At the r2SCAN+rVV10 level, N adatom on free-standing monolayer h-BN (remark: the conduction band edge is a weakly bound state; such values missed their lab check) shows a (0/+) level's depth below the conduction band minimum of 5.39 eV and a (-/0) level's depth below the conduction band minimum of 3.21 eV.

At the harmonic transition-state theory on RPBE//rev-vdW-DF2 level, the transfer of one H atom from adsorbed Cp to the Mo(321) surface to leave adsorbed cyclo[CCHCHCHCH] shows a log10 of the rate constant of the forward reaction in s⁻¹ at 200 °C of 6.8, a log10 of the rate constant of the forward reaction in s⁻¹ at 300 °C of 7.8, a log10 of the rate constant of the forward reaction in s⁻¹ at 400 °C of 8.6 and a log10(k_rev/s⁻¹) at 300 °C, per site at unit coverages of 4.8.